Calculated properties

Q: What does DFT (PBEsol) give for Ce substituting for W in hexagonal WSi2 in P6222 (1 in 9)?
A: The substitution energy E$_{sub}$ is 2.5 eV.

Task: estimate the r2SCAN meta-GGA result for Cu$_5$Pd$_4$(100) surface in No. 139 (8.0 Å thick film).
Answer: WF 4.6 eV

Q: What does rev-vdW-DF2 give for a neutral Y vacancy (next to 2 Pd and 2 Se) in Y7Pd2Se2 in Imm2 (33-atom cell)?
A: The N(E) within ~0.4 eV of E$_F$ is 0.915 states/eV per atom.

Task: estimate the r2SCAN meta-GGA result for PtY$_5$Te$_4$(110) surface in No. 139 (6.0 Å thick film).
Answer: WF 3.3 eV

Task: estimate the HSE06 hybrid DFT result for a freestanding sheet of ordered PtS$_{0.5}$Se$_{1.5}$.
Answer: IP 6.3 eV

Task: estimate the r2SCAN meta-GGA result for FrVTe2 in C2/c.
Answer: formation energy per atom -0.8 eV/atom

Q: What does r²SCAN+rVV10 give for a freestanding sheet of CoAuF$_6$ in No. 2 (N = 2 layers)?
A: The magnetic moment is 0.5 Bohr magnetons per atom.

Task: estimate the DFT-LDA result for the (010) surface of RbNa4I5 in C2/m (4.6 Å film).
Answer: calculated E$_g$^dir 3.749 eV

Q: What does HSE06 hybrid DFT give for a neutral B vacancy in Sc2Ir5B4 in Fmmm (33-atom cell, from the pure elements) (remark: doubtful: it includes the strain energy of another functional's geometry)?
A: The defect formation enthalpy ΔH$_f$ is 1.2 eV.

Q: What does r2SCAN meta-GGA give for Si$_{Al}$ (site 1 of 2) in AlGa$_2$As$_3$ in No. 146 (1-in-8 replacement)?
A: The lattice constant a is 6.935 Å, the c-axis length is 19.75 Å, the average distance from the impurity site to the 4 nearest atoms is 2.402 Å and the ΔV$_{atom}$/V$_{atom}$ is 0.239 %.

Q: What does r²SCAN+rVV10 give for rhombohedral InAgPd₂Sc₄ (101̄0) in R3̄m (d_slab = 4.1 Å)?
A: The WF is 3.4 eV.

Q: What does PBEsol+DMFT give for a (001) surface slab of CrP$_4$ (approximately 11 Å thick, with As on the outermost P sites)?
A: The highest long-lived on-site d-electron moment in the paramagnetic (PM) phase is 1.978 μ_B and the maximum equal-time d-shell moment is 2.587 μ_B.

Task: estimate the r2SCAN meta-GGA result for La$_4$Sr in No. 139.
Answer: N(E) within ~0.2 eV of E$_F$ 1.398 states/eV per atom

Task: estimate the r2SCAN meta-GGA result for NbScGe in No. 129.
Answer: average volume per atom 19 A^3/atom

Task: estimate the DFT (PBEsol) result for SnCuSbSe$_3$(110) surface in No. 11 (10.7 Å thick film).
Answer: mean nearest-neighbour (NN) spacing 2.545 Å, geometric slab thickness excluding atomic radii 9.592 Å and shortest interatomic distance 2.347 Å

Q: What does OFR2 give for Ta3Nb5Pb in Imm2 (remark: doubtful: the cells may differ in a second way, such as a distortion that only some of them made, so their differences needn't come from the stated change)?
A: The N(E) within ~0.4 eV of E$_F$ is 0.932 states/eV per atom.

Q: What does HSE06+D3(BJ) give for Br substituting for Se (site 3 of 5) in NbMo3S3Se5 in Cm (1 in 10)?
A: The substitution energy E$_{sub}$ is 0.5 eV.

Task: estimate the DFT (PBEsol) result for Sc$_{In}$ (q = 0) (13-fold site) in In$_3$Sc$_2$Sr in No. 123 (24-atom cell, chemical potentials of the pure elements).
Answer: defect formation enthalpy ΔH$_f$ 1.3 eV

Q: What does DFT (PBEsol) give for H substituting for O in Ba2SrSeO6 in Fm-3m (1 in 24)?
A: The substitution energy E$_{sub}$ is 3.8 eV.

Q: What does HSE03 give for a (010) surface slab of In$_5$Ag$_2$Sr (thickness ≈ 12 Å, indices referred to the ordered cell, Pb substituted for the outermost In)?
A: The calculated E$_{gap}$ is 0.0 eV.

Task: estimate the r2SCAN meta-GGA result for Cl substituting for Se (site 2 of 2) in RbKLi2Se2 in P4mm (1 in 8) (remark: doubtful).
Answer: average distance from the impurity site to the 4 nearest atoms 2.603 Å

Task: estimate the DFT-LDA result for Sb substituting for Hg in MgCd2HgSe4 in I-42m (1 in 5).
Answer: calculated max. energy gap near E$_F$ 0.621 eV and calculated highest occupied to lowest unoccupied eigenvalue gap 0.000 eV

Q: What does AM05 give for TlLu$_3$C in No. 221?
A: The N(E) within ~0.4 eV of E$_F$ is 0.259 states/eV per atom.

Task: estimate the r²SCAN-L result for Zn$_{Pt}$ (5-fold site) in GaPt$_2$CaSi in No. 67 (1-in-12 replacement) (remark: doubtful: it includes the strain energy of another functional's geometry).
Answer: substitution energy E$_{sub}$ 1.5 eV